Calculated properties

Formula & Space group & Functional & Atomic volume [Å³ per atom] \\
\hline
barium yttrium chromium oxide (Ba2YCrO6) & Fm-3m & r²SCAN+U & 13.9 \\